Formula, Case, Theory, Remark, Result
InGaZnO₄ (amorphous), "In atom (bonded to 5 O; 3.82 Å from the defect) at interstitial H (charge -1; as H on metal; nearest metals Zn at 1.7 Å, Zn at 1.7 Å, Zn at 2.6 Å, Zn at 2.8 Å and Zn at 3.3 Å)", HSE06 on r²SCAN geometries, "such values missed their lab check, which had only other elements; a learned potential made the glass; usually not the lowest form at this charge; includes a lasting rearrangement of the glass", quadrupole coupling C_Q of ¹¹⁵In -225 MHz
amorphous 10:1:1 indium-gallium-zinc oxide, "In atom (bonded to 5 O; to 4 O without the defect; 3.20 Å from the defect) at an O vacancy (charge +2; the missing O was bonded to 3 In; nearest metals In at 2.3 Å, In at 2.5 Å, In at 3.0 Å, In at 3.2 Å and In at 3.5 Å)", HSE06 on r²SCAN geometries, "such values missed their lab check, which had only other elements; a learned potential made the glass", quadrupole coupling C_Q of ¹¹⁵In 255 MHz
amorphous 3:1:1 indium-gallium-zinc oxide, "In atom (bonded to 5 O and 1 H; to 6 O without the defect; 1.94 Å from the defect) at interstitial H (charge -1; as H on metal; nearest metals Zn at 1.7 Å, In at 1.9 Å, In at 3.0 Å, In at 3.3 Å and Ga at 3.4 Å)", HSE06 on r²SCAN geometries, "such values missed their lab check, which had only other elements; a learned potential made the glass; usually not the lowest form at this charge; the sign means little, as η is near 1", quadrupole coupling C_Q of ¹¹⁵In 205 MHz
amorphous 3:1:2 indium-gallium-zinc oxide, "In atom (bonded to 5 O; 2.53 Å from the defect) at interstitial H (charge +1; as a hydroxyl; nearest metals Zn at 2.4 Å, In at 2.5 Å, Ga at 2.6 Å, Ga at 2.9 Å and In at 2.9 Å)", LAK on r²SCAN geometries, "such values missed their lab check, which had only other elements; a learned potential made the glass; includes a lasting rearrangement of the glass", quadrupole coupling C_Q of ¹¹⁵In 76 MHz
amorphous In-Ga oxide (In:Ga = 3:1), "In atom (bonded to 5 O at 2.03 to 2.31 Å), defect-free, quenched sample 2", r²SCAN with semicore states, "such values missed their lab check, which had only other elements; a learned potential made the glass", quadrupole coupling C_Q of ¹¹⁵In 232 MHz
amorphous 2:1:1 indium-gallium-zinc oxide, "In atom (with a share of the trapped electrons; neighbours O at 2.08, 2.17, 2.18 and 2.22 Å; nearest metal Zn at 2.65 Å; 1.86 Å from the defect) at an O vacancy (charge 0; the missing O was bonded to 3 In and 1 Zn; nearest metals Zn at 1.8 Å, In at 1.9 Å, In at 2.1 Å, In at 2.2 Å and In at 3.6 Å)", HSE06 on r²SCAN geometries, "such values missed their lab check, which had only other elements; a learned potential made the glass; includes a lasting rearrangement of the glass", quadrupole coupling C_Q of ¹¹⁵In -215 MHz; field-gradient asymmetry η 0.72
amorphous 5:1:6 indium-gallium-zinc oxide, "In atom (with a share of the trapped electrons; neighbours O at 2.10, 2.23, 2.31 and 2.47 Å; nearest metal Zn at 2.65 Å; 2.6 Å from the defect) at interstitial H (charge -1; as a hydroxyl; nearest metals Zn at 2.5 Å, In at 2.6 Å, In at 2.6 Å, Ga at 2.7 Å and Zn at 2.9 Å)", HSE06 on r²SCAN geometries, "such values missed their lab check, which had only other elements; a learned potential made the glass; it may ionize in a larger cell; metals trap two of the electrons, and in HSE06 such forms are almost never as stable as charge +1", quadrupole coupling C_Q of ¹¹⁵In -401 MHz; field-gradient asymmetry η 0.32
amorphous 4:1:1 indium-gallium-zinc oxide, "In atom (bonded to 5 O and 1 H; to 6 O without the defect; 2.10 Å from the defect) at an O vacancy holding one H (charge +1; as H on metal; the missing O was bonded to 3 In and 1 Zn; nearest metals Zn at 1.9 Å, In at 2.1 Å, In at 2.2 Å, In at 2.4 Å and In at 3.6 Å)", LAK on r²SCAN geometries, "such values missed their lab check, which had only other elements; a learned potential made the glass; the sign means little, as η is near 1", quadrupole coupling C_Q of ¹¹⁵In 139 MHz
amorphous In-Ga-Zn oxide (In:Ga:Zn = 4:2:3), "In atom (bonded to 6 O; 3.70 Å from the defect) at an O vacancy holding one H (charge -1; as H on metal; the missing O was bonded to 2 In and 1 Ga; nearest metals Ga at 1.7 Å, In at 2.1 Å, Zn at 2.7 Å, In at 3.4 Å and Zn at 3.5 Å)", r²SCAN, "such values missed their lab check, which had only other elements; a learned potential made the glass; it may ionize in a larger cell; metals trap two of the electrons, and in HSE06 such forms are almost never as stable as charge +1; includes a lasting rearrangement of the glass", quadrupole coupling C_Q of ¹¹⁵In -159 MHz; field-gradient asymmetry η 0.56
amorphous 5:1:3 indium-gallium-zinc oxide, "In atom (bonded to 4 O and 1 H; to 6 O without the defect; 1.74 Å from the defect) at interstitial H (charge -1; as H on metal; nearest metals Zn at 1.7 Å, In at 1.7 Å, Zn at 2.5 Å, In at 3.1 Å and In at 3.3 Å)", LAK on r²SCAN geometries, "such values missed their lab check, which had only other elements; a learned potential made the glass; usually not the lowest form at this charge; the sign means little, as η is near 1", quadrupole coupling C_Q of ¹¹⁵In 306 MHz
amorphous In-Ga mixed oxide with a molar In-to-Ga ratio of 2:1, "In atom (with a share of the trapped electrons; neighbours O at 2.10, 2.18 and 2.40 Å; H at 2.11 Å; nearest metal In at 2.82 Å; 1.4 Å from the defect) at an O vacancy holding one H (charge -1; as H on metal; the missing O was bonded to 2 In and 1 Ga; nearest metals In at 1.4 Å, In at 1.9 Å, Ga at 2.2 Å, In at 3.4 Å and In at 3.4 Å)", LAK on r²SCAN geometries, "such values missed their lab check, which had only other elements; a learned potential made the glass; metals trap two of the electrons, and in HSE06 such forms are almost never as stable as charge +1", quadrupole coupling C_Q of ¹¹⁵In -363 MHz; field-gradient asymmetry η 0.50
amorphous In-Zn mixed oxide with a molar In-to-Zn ratio of 1:1, "In atom (bonded to 4 O at 2.04 to 2.21 Å), defect-free, quenched sample 1", HSE06 on r²SCAN geometries, "such values missed their lab check, which had only other elements; a learned potential made the glass", quadrupole coupling C_Q of ¹¹⁵In -327 MHz